Compound  Symmetry  Method  N(E) within ~0.2 eV of E_F [states/eV per atom]  VRH shear modulus G [GPa]  Aggregate Young's modulus Y (VRH) [GPa]  C11 [GPa]  C12 [GPa]  C13 [GPa]
TaV4Mo5  P4/mmm, tetragonal  GGA-PBEsol  0.756  73.55  200.4  400.9  165.4  160.2